First-principles data

Task: estimate the r2SCAN on r2SCAN+rVV10 geometries result for a substrate-free HfO2 film 8 cation layers thick, cut parallel to the (101) plane of the non-polar Pbcn crystal (hkl in the 4.9 × 5.7 × 5.2 Å cell setting, 2 H2O/41 Å² adsorbed on each face) (remark: not checked against measurements).
Answer: energy with respect to the bulk monoclinic (P21/c) phase and isolated H2O at 0 K 199.0 meV per cation and total energy of the corresponding bulk phase relative to the bulk m-phase (P21/c) 92.7 meV per cation